compound	system	functional	remark	result
titanium–germanium neutral-atom pair in isolation	lowest electronic state found, spin-unrestricted	scalar-relativistic MP2	less sure, as one determinant describes the pair poorly; unlike r2SCAN's	net number of unpaired spins (1.3 Å apart) 0.00
cadmium–antimony neutral-atom pair in isolation	lowest electronic state found, spin-unrestricted	scalar-relativistic r2SCAN	spin-contaminated, so the true ground state's may differ	net number of unpaired spins (0.5 Å apart) 1
scandium–tantalum neutral-atom pair in isolation	lowest electronic state found, spin-unrestricted	scalar-relativistic r2SCAN	-	net number of unpaired spins (1.8 Å apart) 2; net number of unpaired spins (2 Å apart) 2; net number of unpaired spins (2.2 Å apart) 2
strontium–tellurium neutral-atom pair in isolation	lowest electronic state found, spin-unrestricted	scalar-relativistic r2SCAN	-	net number of unpaired spins (0.3 Å apart) 2; net number of unpaired spins (0.35 Å apart) 2; net number of unpaired spins (0.4 Å apart) 2; net number of unpaired spins (0.5 Å apart) 6; net number of unpaired spins (0.6 Å apart) 2; net number of unpaired spins (0.7 Å apart) 2
copper–indium neutral-atom pair in isolation	lowest electronic state found, spin-unrestricted	scalar-relativistic PBE0	unlike r2SCAN's	net number of unpaired spins (0.45 Å apart) 0.00
an isolated pair of neutral He atoms	lowest electronic state found, spin-unrestricted	scalar-relativistic r2SCAN	-	net number of unpaired spins (1.1 Å apart) 0.00; net number of unpaired spins (1.2 Å apart) 0.00; net number of unpaired spins (1.3 Å apart) 0.00; net number of unpaired spins (1.4 Å apart) 0.00; net number of unpaired spins (1.5 Å apart) 0.00; net number of unpaired spins (1.6 Å apart) 0.00
an isolated pair of neutral V and Sr atoms	lowest electronic state found, spin-unrestricted	scalar-relativistic r2SCAN	spin-contaminated, so the true ground state's may differ	net number of unpaired spins (2 Å apart) 5; net number of unpaired spins (2.2 Å apart) 5; net number of unpaired spins (2.4 Å apart) 5; net number of unpaired spins (2.6 Å apart) 5
oxygen–xenon neutral-atom pair in isolation	lowest electronic state found, spin-unrestricted	scalar-relativistic r2SCAN	-	net number of unpaired spins (0.2 Å apart) 2; net number of unpaired spins (0.25 Å apart) 2; net number of unpaired spins (0.3 Å apart) 0.00; net number of unpaired spins (0.35 Å apart) 0.00; net number of unpaired spins (0.4 Å apart) 0.00; net number of unpaired spins (0.45 Å apart) 0.00
zinc–rhenium neutral-atom pair in isolation	lowest electronic state found, spin-unrestricted	scalar-relativistic MP2	unlike r2SCAN's	net number of unpaired spins (1.8 Å apart) 5
beryllium–mercury neutral-atom pair in isolation	lowest electronic state found, spin-unrestricted	scalar-relativistic PBE0	unlike r2SCAN's	net number of unpaired spins (1.5 Å apart) 0.00
beryllium–scandium neutral-atom pair in isolation	lowest electronic state found, spin-unrestricted	scalar-relativistic r2SCAN	-	net number of unpaired spins (2.2 Å apart) 3
ruthenium–antimony neutral-atom pair in isolation	lowest electronic state found, spin-unrestricted	scalar-relativistic MP2	unlike r2SCAN's	net number of unpaired spins (1.2 Å apart) 1
carbon–tantalum neutral-atom pair in isolation	lowest electronic state found, spin-unrestricted	scalar-relativistic ωB97M-V	unlike r2SCAN's	net number of unpaired spins (1 Å apart) 1
an isolated pair of neutral H and Sb atoms	lowest electronic state found, spin-unrestricted	scalar-relativistic r2SCAN	-	net number of unpaired spins (1.2 Å apart) 2; net number of unpaired spins (1.3 Å apart) 2; net number of unpaired spins (1.4 Å apart) 2
mercury–bismuth neutral-atom pair in isolation	lowest electronic state found, spin-unrestricted	scalar-relativistic r2SCAN	-	net number of unpaired spins (0.45 Å apart) 1; net number of unpaired spins (0.5 Å apart) 1; net number of unpaired spins (0.6 Å apart) 3; net number of unpaired spins (0.7 Å apart) 1; net number of unpaired spins (0.8 Å apart) 1; net number of unpaired spins (0.9 Å apart) 1
iridium–thallium neutral-atom pair in isolation	lowest electronic state found, spin-unrestricted	scalar-relativistic r2SCAN	-	net number of unpaired spins (0.5 Å apart) 0.00; net number of unpaired spins (0.6 Å apart) 0.00; net number of unpaired spins (0.7 Å apart) 0.00; net number of unpaired spins (0.8 Å apart) 0.00; net number of unpaired spins (0.9 Å apart) 0.00; net number of unpaired spins (1 Å apart) 0.00